Computed values

orthorhombic Cd5 Mg1 Se6 in C222; GLLB-SC; CBM effective mass 0.13 m0
rhombohedral Mg2 N1 in R$\bar{3}$m; r2SCAN meta-GGA (remark: doubtful: it includes the strain energy of another functional's geometry); enthalpy of formation -0.61 eV atom⁻¹